{"compound": "tetragonal TlRbGeI4", "space_group": "I4mm", "method": "r2SCAN+rVV10", "electron eff. mass (ab plane) [mₑ]": 0.12, "effective mass of electrons along the crystallographic c axis [mₑ]": 9.8}
{"compound": "rhombohedral SnLi2GeCl6", "space_group": "R3", "method": "r2SCAN+rVV10 shifted to the HSE06 gap", "ordinary refractive index at 589 nm": 1.98, "nc(589 nm)": 1.96}
{"compound": "monoclinic SnIn15O24", "space_group": "C2", "method": "r²SCAN", "ρλ along the worst axis [×10⁻¹⁶ Ω m²]": 83.0}
{"compound": "monoclinic Ga2Au3Cu4", "space_group": "C2/m", "method": "r²SCAN", "⟨V_Bader⟩(Cu) [Å3]": 11.9, "⟨V_Bader⟩(Au) [Å3]": 19.1, "⟨V_Bader⟩(Ga) [Å3]": 12.6}
{"compound": "rhombohedral HfNb3P6O24", "space_group": "R3", "method": "r²SCAN", "O 2p electron count per atom (filled states)": 4.9, "barycentre of the filled part of the O 2p band referenced to the valence band edge Ev [eV]": -6.25}
{"compound": "tetragonal Al2Pd9Mg", "space_group": "P4/mmm", "method": "r²SCAN", "absorptive part of the interband relative permittivity at 3 eV": 11, "absorptive part of the interband relative permittivity at 5 eV": 5.0}
{"compound": "triclinic C4H14Br4N2Pb", "space_group": "P-1", "method": "r2SCAN+rVV10", "⟨V_Bader⟩(N) [Å3]": 13.2, "⟨V_Bader⟩(H) [Å3]": 4.9, "⟨V_Bader⟩(Pb) [Å3]": 25.0, "⟨V_Bader⟩(C) [Å3]": 8.2, "⟨V_Bader⟩(Br) [Å3]": 41.2}
{"compound": "orthorhombic VLiRb2S4", "space_group": "Fddd", "method": "r2SCAN+rVV10", "magnitude of the Li quadrupole coupling constant [MHz]": 0.050, "Li NQR frequency ν_NQR (highest line) [MHz]": 0.026, "electric field gradient (EFG) Vzz at vanadium nuclei [×10²¹ V/m²]": 0.57, "V-site field-gradient asymmetry parameter": 0.30, "magnitude of the V quadrupole coupling constant [MHz]": 0.717, "V NQR frequency ν_NQR (highest line) [MHz]": 0.152}